compound  space group  functional  average DOS within approximately ±0.2 eV of the Fermi level [states/eV per atom]
Bi$_3$Ga$_4$InP$_2$  R3m  rev-vdW-DF2  0.108
Ag$_5$SrZn  I-4m2  HSE12s  0.379